* K3 S4 Sb1 [R3c]: r2SCAN, of the electrons alone, at long wavelengths refractive index n 1.902, double refraction 0.018